DFT results

[r²SCAN] PtZn₃ (Pm3̄m): total magnetic moment per atom = 0.00 Bohr magnetons per atom
[a learned potential, on a structure that the potential relaxed and DFT didn't] Nb₂Ni (Fd3̄m): volume of the MLFF-optimized structure without DFT optimization = 15.62 Å³ per atom, MLFF formation energy E_form of the MLFF-optimised structure without DFT re-optimisation = -0.005 eV/atom, ΔE_MLIP vs. competing phases (MLIP-relaxed, not DFT-relaxed) = 146 meV per atom
[r²SCAN] Ca2HgAs2 (Cmc21): total magnetic moment per atom = 0.00 Bohr magnetons per atom
[r²SCAN] TiTa₃C₂N₂ (R3̄m): G-modulus = 201 GPa, tensile modulus = 499 GPa
[HSE06] KCaCrO₄F (P2₁/c), temperature: 300: κ_ph at room temperature along the most thermally conductive direction, from the BTE at the HSE06 level = 1.00 W/mK, mean lattice contribution to the thermal conductivity at room temperature with all elements monoisotopic (Boltzmann equation, HSE06) = 0.84 W/mK, τ_4ph⁻¹/τ_tot⁻¹ for heat-carrying phonons at room temperature (HSE06, Boltzmann equation) = 31.0 %, mean free path above which phonons carry half of the heat at room temperature (Boltzmann transport, HSE06) = 6.2 nm, lattice thermal conductivity along the a axis at room temperature from the Boltzmann transport equation with HSE06 = 0.67 W/mK, b-axis lattice thermal conductivity at room temperature (HSE06, phonon BTE) = 0.87 W/mK
[r2SCAN+DMFT at 600 K with no U on the anions and a fixed double counting] Mn₃Fe₂N₃ (I4/mmm), double counting: fixed, bands: r2scan, kelvin: 600, wavelength: 5000: PM-phase bandgap E_g in the DMFT calculation of optical spectra = 0.0 eV, R(5000 nm) from DMFT = 83 %, optical absorption coefficient α at λ = 5000 nm (DMFT) = 26.1 per μm, DMFT optical conductivity integrated up to 0.5 eV, normalized to the band-structure value = 72 %, flat-surface solar absorptivity calculated by DMFT = 38 %, DMFT luminous transmittance of a 10 nm thick metallic film = 27 %
[TASK] NaLi2YP2 (P-3m1): calculated smallest vertical gap minus fundamental gap at the TASK level = 1.03 eV
[r2SCAN+U with independent particles and r2SCAN+U's gap, at long wavelengths] SrCu₂O₃ (Cmmm): independent-particle birefringence Δn in the long-wavelength limit = 0.942, n(0) (IPA) = 2.45